We ran RPBE on rescaled PBEsol geometries on adsorbed O* on the (111) facet of Cu (Fm3̄m) (unreconstructed stepped (557) surface with 12.4 Å wide terraces and close-packed A-type steps ({100}-type microfacets), one O every 7.6 Å along the step direction) (remark: not checked against measurements) and found that its energy gain on moving from the preferred terrace site to the preferred step site (positive if more stable at the step) is 0.20 eV, its change in step line energy upon O segregation from the terrace to the step edge is -25 meV/Å, its log₁₀(θ_step/θ_terrace) for the most favorable step and terrace sites in the dilute Boltzmann limit at 25 °C is 3.3, its log₁₀(θ_step/θ_terrace) for the most favorable step and terrace sites in the dilute Boltzmann limit at 200 °C is 2.1 and its log₁₀(θ_step/θ_terrace) for the most favorable step and terrace sites in the dilute Boltzmann limit at 400 °C is 1.5.